[PET-MAD-S 1.6 (machine-learned potential)] Al4GaCu7 (space group P-1), Cu_Al⁰ center (next to 4 Al and 8 Cu), 24-atom cell, from the pure elements: defect formation energy = 0.0 eV
[HSE06 hybrid DFT] InNiCoSb (space group Pmma), Co_In⁰ center, 32-atom cell, from the pure elements (remark: doubtful: it includes the strain energy of another functional's geometry): defect formation energy = 0.6 eV